Relaxed structures from a DFT study of a recoiling B atom in BN; hexagonal BN structure, bonded to 3 N, 192-atom cell at 0 K, at r2SCAN+rVV10's lattice, 43° from pointing at a bonded neighbour, on a line that passes 0.8 Å from the B atom 5.0 Å ahead

They can include metastable forms, forms that only their symmetry keeps from distorting, and reference structures, such as a clean host or a free molecule. Many lattices were held, and may come from another functional. Learned potentials proposed many of the starting structures, and made any amorphous part.

A supercell after a recoil (96 B and 96 N atoms), relaxed in r2SCAN:
192
Lattice="0 0 12.9958 7.4954 8.6549 6.4979 -7.4954 8.6549 6.4979" pbc="T T T"
B 2.457 2.87 4.841
B -0.038 2.879 4.904
N -1.289 3.599 4.932
N 1.211 3.595 4.867
B -3.789 5.042 4.927
B -1.29 5.039 4.908
B 1.208 5.035 4.873
B 3.709 5.032 4.874
N -2.54 5.761 4.918
N -0.041 5.759 4.894
N 2.458 5.755 4.879
N 4.957 5.753 4.889
N -0.036 1.44 4.977
N 3.653 4.886 7.861
B 2.437 5.616 8.048
B 1.192 3.466 8.058
N 1.187 4.91 8.056
B -0.056 5.635 8.127
N -0.049 7.078 8.148
B -0.046 1.311 8.184
N -0.052 2.752 8.155
B -1.299 3.477 8.185
N -3.796 4.924 8.177
N -1.301 4.918 8.167
B -2.549 5.644 8.17
N -5.046 7.088 8.169
N -2.546 7.084 8.154
B -6.315 7.839 8.219
B -3.8 7.812 8.16
B -1.3 7.804 8.153
B 1.196 7.795 8.205
N -6.227 9.232 8.206
N -1.294 9.246 8.158
N 1.194 9.236 8.219
N -3.781 9.251 8.158
B -5.058 9.978 8.175
B -2.544 9.971 8.155
B -0.05 9.965 8.182
N 2.449 7.058 8.266
B 2.438 9.963 8.256
N 3.668 9.23 8.37
N 6.105 9.181 8.434
B 4.956 9.95 8.364
B 3.653 7.809 8.471
B 6.247 7.838 8.484
N 4.921 7.061 8.815
B 4.925 5.993 9.827
N 4.957 5.829 11.318
B -3.79 9.359 11.348
N -2.538 10.077 11.331
B -2.539 11.522 11.327
N -3.787 12.243 11.327
N -1.289 12.243 11.342
B -3.786 5.028 11.447
N -2.54 5.75 11.433
B -5.036 7.198 11.426
B -2.541 7.192 11.401
N -3.789 7.914 11.383
N -1.29 7.914 11.398
B -6.287 9.372 11.413
B -1.291 9.359 11.369
N -5.037 10.082 11.356
N -0.04 10.081 11.389
B -0.04 11.527 11.374
N 1.207 12.25 11.399
B -1.29 13.687 11.383
B 1.208 13.693 11.402
N -0.041 14.41 11.396
N 2.457 14.415 11.413
N -0.042 1.425 11.463
B -0.046 2.861 11.495
B 2.446 2.864 11.478
N -1.291 3.587 11.479
N 1.208 3.592 11.484
B -1.294 5.026 11.463
B 1.192 5.027 11.5
B 3.654 5.014 11.47
N -0.044 5.753 11.471
N 2.455 5.762 11.518
B -0.046 7.196 11.451
N -6.286 7.922 11.464
N 1.208 7.921 11.493
B 1.206 9.37 11.465
B 6.216 9.397 11.546
N 2.453 10.095 11.505
B 2.456 11.539 11.45
B 4.958 11.541 11.472
N 3.706 12.255 11.453
B 2.448 7.214 11.564
N 3.698 7.946 11.648
N 6.216 7.944 11.634
B 3.703 9.398 11.579
N 4.956 10.099 11.554
B 4.959 7.298 11.658
B -3.819 12.103 14.403
B -1.279 12.111 14.445
N -1.268 13.548 14.431
N -5.06 11.39 14.493
N -2.548 11.402 14.465
N -0.036 11.398 14.527
B -3.788 7.798 14.646
N -3.793 9.24 14.588
N -1.294 9.245 14.604
B -5.048 9.953 14.576
B -2.545 9.963 14.551
B -0.042 9.961 14.599
B 1.208 12.132 14.585
N 1.208 13.573 14.585
B -0.045 14.29 14.594
B 2.45 14.306 14.647
N -0.02 2.817 14.672
B -1.274 3.431 14.714
B 1.207 3.461 14.674
N -3.79 4.913 14.698
N -1.29 4.912 14.695
N 1.215 4.933 14.679
N 3.713 4.93 14.65
B -2.534 5.629 14.69
B -0.043 5.633 14.688
B 2.456 5.644 14.682
N -5.039 7.079 14.672
N -2.54 7.078 14.665
N -0.043 7.084 14.68
N 2.458 7.09 14.694
N 4.955 7.089 14.69
B -6.287 7.8 14.681
B -1.293 7.801 14.654
B 1.204 7.804 14.688
B 3.703 7.811 14.712
B 6.206 7.809 14.712
N -6.295 9.24 14.655
N 1.207 9.246 14.669
N 6.2 9.248 14.725
N 3.703 9.251 14.726
B 2.453 9.971 14.691
B 4.952 9.972 14.729
N 2.454 11.412 14.666
N 4.949 11.413 14.717
B 3.701 12.138 14.69
B -2.574 14.062 14.848
N -0.057 15.716 14.797
B -5.04 7.202 17.922
B -2.541 7.202 17.91
B -0.042 7.199 17.902
B 2.459 7.195 17.911
B 4.959 7.193 17.93
N -6.288 7.919 17.932
N -3.789 7.925 17.916
N -1.291 7.925 17.907
N 1.208 7.919 17.915
N 3.707 7.915 17.948
B -3.793 9.364 17.928
B -1.29 9.363 17.912
B 1.211 9.359 17.929
N -5.039 10.086 17.949
N -2.54 10.092 17.913
N -0.04 10.086 17.924
N 2.458 10.08 17.947
B -2.54 11.524 17.933
B -0.03 11.521 17.945
N -1.29 12.256 17.946
N 6.205 7.915 17.952
B -6.293 9.36 17.965
B 3.71 9.356 17.962
B 6.207 9.357 17.981
N 4.956 10.078 17.978
B 2.464 11.519 17.954
B 4.958 11.517 17.976
N 1.21 12.246 17.956
N 3.707 12.242 17.959
N -3.788 12.256 17.961
B -1.237 13.671 17.957
B 1.224 13.685 17.973
N -0.037 14.416 18.004
N 2.459 14.408 17.95
B -0.029 15.872 18.035
N -2.533 11.416 21.144
N -5.018 11.425 21.157
N -0.042 11.41 21.171
N 2.45 11.404 21.214
B -3.786 12.135 21.153
B -1.289 12.133 21.162
B 1.208 12.129 21.189
B 3.711 12.12 21.225
N -1.289 13.579 21.158
N 1.207 13.573 21.184
B -2.539 14.3 21.18
B -0.039 14.296 21.186
B 2.461 14.29 21.187
N -0.043 15.738 21.193
N 4.945 11.395 21.264
B -0.042 15.852 24.428

A supercell after a recoil (96 B and 96 N atoms), relaxed in r2SCAN:
192
Lattice="0 0 12.9958 7.4954 8.6549 6.4979 -7.4954 8.6549 6.4979" pbc="T T T"
B 1.277 5.003 4.935
N -2.471 5.73 4.947
N 0.028 5.728 4.916
N 2.526 5.726 4.931
B 0.032 2.84 5.021
N -1.218 3.567 5.033
N 1.279 3.562 4.971
B -3.719 5.012 4.972
B -1.22 5.007 4.958
B 3.776 5.006 4.953
N 0.035 1.4 5.1
B -2.463 2.855 5.096
N 3.533 9.337 7.847
N 1.074 9.293 7.918
B 2.305 10.051 7.858
N -0.169 7.115 8.035
B 1.054 7.842 7.958
N 1.119 4.951 8.145
B -0.138 5.672 8.116
N -2.649 7.127 8.149
N 2.299 7.117 8.067
B -1.409 7.847 8.096
N -1.393 9.289 8.119
B -0.155 10.017 8.058
N -0.121 2.792 8.24
N 2.377 2.775 8.18
B -1.374 3.515 8.226
B 1.127 3.505 8.191
N -3.887 4.973 8.184
N -1.384 4.957 8.176
B -2.636 5.686 8.17
B 2.365 5.672 8.184
N -5.153 7.159 8.158
B -6.425 7.926 8.197
B -3.898 7.861 8.171
N -6.338 9.34 8.228
N -3.874 9.298 8.203
B -5.131 10.041 8.226
B -2.632 10.018 8.189
B -0.11 1.349 8.276
N 3.613 4.933 8.274
B 3.296 8.052 8.424
B 4.761 9.93 8.387
B 6.134 7.707 8.752
N 5.089 6.772 9.114
N 5.531 8.968 9.177
B 4.388 7.944 9.64
N 1.306 7.89 11.342
N 3.858 7.9 11.264
N -1.218 3.566 11.447
B -3.715 5.006 11.427
B -1.216 5.005 11.419
B 1.284 5.007 11.447
N -2.464 5.728 11.412
N 0.039 5.73 11.4
B -2.462 7.169 11.405
B 0.039 7.168 11.372
B 2.537 7.16 11.353
N -3.71 7.89 11.436
N -1.206 7.89 11.376
B -3.715 9.333 11.434
B -1.212 9.333 11.379
B 1.291 9.337 11.377
N -2.461 10.052 11.405
N 0.044 10.052 11.372
B -2.466 11.496 11.423
B 0.034 11.499 11.41
N -3.716 12.217 11.443
N -1.216 12.217 11.426
N 1.283 12.219 11.438
N 0.028 1.404 11.474
B 0.03 2.844 11.479
N 1.282 3.571 11.479
N 2.546 5.738 11.456
B -4.96 7.17 11.487
B -6.213 9.335 11.539
B 3.803 9.381 11.534
N -4.964 10.053 11.474
N 2.545 10.055 11.456
B -4.967 11.495 11.457
B 2.534 11.508 11.479
N 3.779 12.223 11.52
B -1.221 13.662 11.464
B 1.278 13.665 11.456
N -2.47 14.383 11.475
N 0.028 14.384 11.473
N 2.526 14.385 11.456
B 3.789 5.003 11.584
N -6.207 7.889 11.571
B 6.288 9.34 11.644
B 5.086 7.144 11.687
N 5.029 10.069 11.71
N 6.296 7.888 11.766
N -1.358 9.26 14.631
N 1.141 9.268 14.636
B -2.609 9.982 14.646
B -0.109 9.984 14.613
N -2.615 11.425 14.632
N -0.106 11.424 14.577
B -1.355 12.132 14.586
B 1.13 12.17 14.614
N -1.35 13.561 14.629
N 1.122 13.62 14.615
N 2.425 2.818 14.736
B 1.16 3.487 14.738
N -3.845 4.921 14.692
N -1.341 4.89 14.723
N 1.152 4.949 14.719
N 3.652 4.971 14.749
B -2.587 5.628 14.708
B -0.106 5.639 14.703
B 2.395 5.672 14.726
N -5.097 7.102 14.75
N -2.596 7.082 14.695
N -0.107 7.093 14.666
N 2.394 7.117 14.696
B -3.845 7.813 14.711
B -1.354 7.814 14.664
B 1.139 7.823 14.667
B 3.639 7.843 14.739
N -3.855 9.26 14.689
N 3.635 9.286 14.711
B -5.106 9.986 14.709
B 2.383 10.003 14.671
N 2.378 11.449 14.661
N 4.871 11.455 14.741
B -3.873 12.145 14.675
B 3.62 12.181 14.697
B -0.126 14.337 14.657
B 2.357 14.364 14.652
N -0.146 15.803 14.748
N -0.049 2.785 14.754
B -1.327 3.396 14.763
B 4.895 5.688 14.771
N 4.892 7.131 14.774
B -6.346 7.833 14.781
B 6.141 7.85 14.8
N -6.355 9.275 14.766
N 6.134 9.29 14.797
B 4.884 10.012 14.754
B -2.592 14.191 14.988
B -2.473 7.173 17.916
B 0.026 7.17 17.879
B 2.527 7.169 17.908
N -3.722 7.894 17.934
N -1.223 7.893 17.881
N 1.276 7.891 17.867
N 3.775 7.891 17.927
B -3.723 9.337 17.949
B -1.223 9.335 17.889
B 1.277 9.334 17.856
B 3.776 9.334 17.927
N -2.471 10.058 17.936
N 0.026 10.057 17.86
N 2.525 10.056 17.866
B 0.03 11.498 17.924
B 2.528 11.498 17.893
B 5.028 11.497 17.94
N 1.278 12.22 17.916
N 3.778 12.219 17.916
B -4.972 7.175 17.957
B 5.024 7.172 17.97
N -6.22 7.894 17.977
N 6.272 7.894 18.001
B -6.221 9.338 17.987
B 6.276 9.338 17.982
N -4.969 10.06 17.973
N 5.025 10.056 17.956
B -4.968 11.5 17.994
B -2.467 11.497 17.999
N -3.715 12.223 18.029
N -1.217 12.218 18.017
B 1.284 13.66 17.993
N 2.531 14.382 17.962
B -1.208 13.652 18.142
N 0.036 14.379 18.111
N -2.462 14.372 18.246
B 0.051 15.821 18.166
N 2.363 11.469 21.016
N -0.122 11.457 21.137
B 3.648 12.132 21.133
B 1.125 12.184 21.13
N -2.602 11.459 21.225
B -3.841 12.185 21.241
B -1.361 12.18 21.22
N 1.139 13.616 21.234
B 2.402 14.313 21.222
N 4.887 11.365 21.251
N -1.354 13.621 21.276
B -0.106 14.339 21.281
N -0.106 15.779 21.308
B 0.026 15.829 24.488
